TASK run on an As dangling bond (backed by one As, one Ga and one In) with added Cl near the interface of Al2O3 on As-terminated In0.5Ga0.5As(001), 1.3 Å into the In0.5Ga0.5As from interface 2, the lower As-terminated (001) face of In0.5Ga0.5As against Al2O3 (remark: one site in one model; shallow levels aren't counted; a lower structure may be missing; the passivant also bonds to other atoms; the passivant doesn't stay bonded at the defect; the defect moves or rebonds away from this site; a nearby site is lower; a lower state of another sort isn't counted) finished: most stable defect charge state with the Fermi energy at the valence-band maximum of In0.5Ga0.5As = 0.00 e, stable defect charge state at EF = EC of In0.5Ga0.5As = -2 e
HISS run on P_In near the interface of pseudomorphic In0.5Ga0.5As on InP(001), depth in InP = 1.0 Å relative to interface 1, first-shell neighbours 2×As, 2×P (remark: one site in one model; shallow levels aren't counted) finished: most stable defect charge state with the Fermi energy at the valence-band maximum of In0.5Ga0.5As = 2 e, stable defect charge state at EF = EC of In0.5Ga0.5As = 0.00 e